DFT results

GGA-PBEsol predicts that a single O adatom on Hf(0001) has a nearest-neighbour distance to Hf at the saddle point for the most facile hop of 1.98 Å, a vertical distance above the clean surface's outermost atom at the saddle of the minimum-barrier hop of 1.25 Å and an absolute Hirshfeld spin moment of the adatom at the saddle point of the easiest hop of 0.00 μB.